Computed values

formula, space group, system, functional, remark, result
NiIr₂, "P-3m1, No. 164", "+1.5% biaxial strain in the (11-20) plane, other dimensions held", MACE-MPA-0 (machine-learned potential), -, "energy relative to the unstrained cell 12.86 meV/atom; mean in-plane stress, positive in tension 9.711 GPa"
Zn₃Mg₄O₇, "R-3m, No. 166", -1% biaxial strain in the (0001) plane, rigid-ion Morse (force field), -, "energy relative to the unstrained cell 2.181 meV/atom; mean in-plane stress, positive in tension -3.817 GPa"
V2PdSi2, P4/mbm, -1.5% biaxial strain in the (001) plane, PET-OMat-S (machine-learned potential), -, "energy relative to the unstrained cell 4.357 meV/atom; mean in-plane stress, positive in tension -3.432 GPa"
Sn2Ge3SSe4, R3m, -1.2% biaxial strain in the (10-10) plane, MACE-MPA-0 (machine-learned potential), -, "energy relative to the unstrained cell 0.850 meV/atom; mean in-plane stress, positive in tension -0.467 GPa"
Ga₅FeTa, "P4/mmm, No. 123", "-2.25% biaxial strain in the (001) plane, other dimensions held", DFT (PBEsol), -, "energy relative to the unstrained cell 15.54 meV/atom; mean in-plane stress, positive in tension -7.521 GPa"
Ga₂Ir₃Sr, "P6/mmm, No. 191", +1.12% shear strain between [1-100] and [11-20], SG4, -, energy relative to the unstrained cell 0.582 meV/atom; shear stress 0.938 GPa
Sn₂CoLa₆, "P-62m, No. 189", -1.5% biaxial strain in the (0001) plane, PET-OMat-S (machine-learned potential), -, "energy relative to the unstrained cell 1.896 meV/atom; mean in-plane stress, positive in tension -0.729 GPa"
Ti₃Te₄, "R-3, No. 148", -1% biaxial strain in the (0001) plane, HISS+SOC, -, "energy relative to the unstrained cell 0.816 meV/atom; mean in-plane stress, positive in tension -0.476 GPa"
A15 Nb₃Si, -, +1.6% uniaxial strain along [001], r2SCAN meta-GGA, doubtful, energy relative to the unstrained cell 1.422 meV/atom
CdLaPS, "R-3m, No. 166", +3.6% shear strain between [0001] and [1-100], SevenNet-l3i5 (machine-learned potential), -, energy relative to the unstrained cell 2.296 meV/atom; shear stress 0.834 GPa
Co9Cu5, Amm2, +2.4% biaxial strain in the (001) plane, SevenNet-0 (machine-learned potential), -, "energy relative to the unstrained cell 7.301 meV/atom; mean in-plane stress, positive in tension 4.181 GPa"
SnHgCuAgTe₄, "I-4, No. 82", +1.5% uniaxial strain along [100], r2SCAN meta-GGA, -, "energy relative to the unstrained cell 0.607 meV/atom; uniaxial stress, positive in tension 0.435 GPa"
LaAsO₄, "I4₁/amd, No. 141", -2% biaxial strain in the (001) plane, r2SCAN meta-GGA, doubtful: two programs disagree under PBEsol, energy relative to the unstrained cell 8.062 meV/atom
Ru₃IrZr₂, "R-3m, No. 166", +1.5% biaxial strain in the (0001) plane, PET-OMAD-S (machine-learned potential), -, "energy relative to the unstrained cell 7.935 meV/atom; mean in-plane stress, positive in tension 5.000 GPa"
ordered Zr₀.₅Ti₀.₅S₂, "P2/m, No. 10", -3% biaxial strain in the (100) plane, r²SCAN+D3(BJ), -, "energy relative to the unstrained cell 22.85 meV/atom; mean in-plane stress, positive in tension -5.969 GPa"
Al₃Ag₄, "I4mm, No. 107", -1.2% biaxial strain in the (001) plane, DFT (PBEsol), -, "energy relative to the unstrained cell 2.054 meV/atom; mean in-plane stress, positive in tension -1.831 GPa"
SnGeSSe3, P3m1, +0.8% biaxial strain in the (0001) plane, BEEF-vdW, -, "energy relative to the unstrained cell 1.339 meV/atom; mean in-plane stress, positive in tension 0.886 GPa"
LuHI₂, "P6₃/mmc, No. 194", +0.8% uniaxial strain along [11-20], r²SCAN+D3(BJ), -, "energy relative to the unstrained cell 0.346 meV/atom; uniaxial stress, positive in tension 0.649 GPa"
foordite Nb₂SnO₆, -, +3% biaxial strain in the (001) plane, PET-MAD-S 1.6 (machine-learned potential), -, "energy relative to the unstrained cell 14.30 meV/atom; mean in-plane stress, positive in tension 5.687 GPa"
CaSiF6, R-3, -1% uniaxial strain along [0001], SevenNet-l3i5+D3(BJ) (machine-learned potential), -, "energy relative to the unstrained cell 0.164 meV/atom; uniaxial stress, positive in tension -0.386 GPa"
Mo2InGaO8, Imm2, +4.5% shear strain between [001] and [010], MACE-MPA-0 (machine-learned potential), -, energy relative to the unstrained cell 6.254 meV/atom; shear stress 3.744 GPa
ZrAl3-type Pd3In, I4/mmm, -0.5% biaxial strain in the (001) plane, r2SCAN meta-GGA, -, "energy relative to the unstrained cell 0.298 meV/atom; mean in-plane stress, positive in tension -0.604 GPa"
Al₂PtHf₆, "P-62m, No. 189", -0.8% uniaxial strain along [1-100], SevenNet-l3i5 (machine-learned potential), -, "energy relative to the unstrained cell 0.339 meV/atom; uniaxial stress, positive in tension -0.674 GPa"
AgRu₅MoW, "Amm2, No. 38", +1.6% biaxial strain in the (001) plane, DFT (PBEsol), -, "energy relative to the unstrained cell 11.75 meV/atom; mean in-plane stress, positive in tension 8.399 GPa"
Mo₄ZrHfO₁₆, "Pm, No. 6", +1.6% biaxial strain in the (001) plane, PET-OMAD-S (machine-learned potential), -, "energy relative to the unstrained cell 2.956 meV/atom; mean in-plane stress, positive in tension 1.566 GPa"
Hg₃S₂Se, "P6₃mc, No. 186", "+3% biaxial strain in the (0001) plane, other dimensions held", DFT-LDA, -, "energy relative to the unstrained cell 19.94 meV/atom; mean in-plane stress, positive in tension 3.866 GPa"
NiNb₇, "R-3m, No. 166", "+1% uniaxial strain along [11-20], other dimensions held", PET-OMat-S (machine-learned potential), -, "energy relative to the unstrained cell 1.164 meV/atom; uniaxial stress, positive in tension 2.100 GPa"
Pd₁₂Hf₂TiSc, "I4/mmm, No. 139", -1.5% uniaxial strain along [100], SevenNet-0 (machine-learned potential), -, "energy relative to the unstrained cell 1.505 meV/atom; uniaxial stress, positive in tension -2.083 GPa"
Al₂IrCoBe₈, "P-4m2, No. 115", -0.5% uniaxial strain along [100], DFT (PBEsol), -, "energy relative to the unstrained cell 0.229 meV/atom; uniaxial stress, positive in tension -1.811 GPa"
Hf₃SSe₃Te₂, "Cm, No. 8", -1.6% biaxial strain in the (100) plane, r²SCAN+D3(BJ), -, "energy relative to the unstrained cell 3.194 meV/atom; mean in-plane stress, positive in tension -1.134 GPa"
Zn₃Hg₃Se₄Te₂, "Cm, No. 8", "+1.6% biaxial strain in the (100) plane, other dimensions held", DFT (PBEsol), -, "energy relative to the unstrained cell 4.607 meV/atom; mean in-plane stress, positive in tension 1.706 GPa"
FeMoV₆, "P4/mmm, No. 123", +2.4% biaxial strain in the (001) plane, PET-OMat-S (machine-learned potential), -, "energy relative to the unstrained cell 15.07 meV/atom; mean in-plane stress, positive in tension 7.417 GPa"